Computed values

At the HISS level, low-density amorphous InGaZnO₄ (4.75 g/cm³) with one O atom replaced by Cl (O site with Zn–O = 2.06 Å and In–O = 2.07, 2.09 Å before defect formation) (remark: a learned potential made the glass; not checked against measurements; one site in one model) shows a reaction energy of filling the O vacancy (negative if favourable) (from ½Cl2, charge 0 when empty and +1 when filled, Fermi level at the conduction band minimum) of -1.39 eV and a reaction energy of filling the O vacancy (negative if favourable) (from ½Cl2, charge +2 when empty and +1 when filled, Fermi level at the conduction band minimum) of -3.13 eV.
At the rev-vdW-DF2//r2SCAN+rVV10 level, HfCl4 adsorbed on a full inhibitor layer of (3-aminopropyl)triethoxysilane (bound by APTES + H* → SiC7H18NO2* + C2H6O; 1.4 per nm²) on a-SiO₂ with an OH site density of 4.1 sites/nm² (supercell area of 1.45 nm²) (remark: not checked against measurements; one patch of a glass that a learned potential made; the slab has a lower form) shows a molecular adsorption energy (negative if bound) of -0.64 eV.
At the r2SCAN+rVV10//rev-vdW-DF2 level, the reaction SiH3CH3* → SiH2CH3* + H* on Si-terminated ZrSi2(021) (axes c < a < b) (remark: not checked against measurements) shows a reaction energy (each species adsorbed separately) of -1.53 eV.
According to r2SCAN+rVV10 + transition-state theory with a kT/h prefactor, an As dangling bond with two Ga and one Al back bonds near the interface between Al₂O₃ and As-terminated GaAs(001) (1.0 Å into the GaAs from interface 2, the lower As-terminated (001) face of GaAs against Al2O3, total charge 0, reaction: As• + H2 → As-H + H) (remark: one path at one site in one model; the released atom ends up bonded, not free; not checked against measurements) has a log10 of the zero-point-corrected forward rate per second (at 125 °C) of 7.6 and a log10 of the zero-point-corrected forward rate per second (at 400 °C) of 10.0.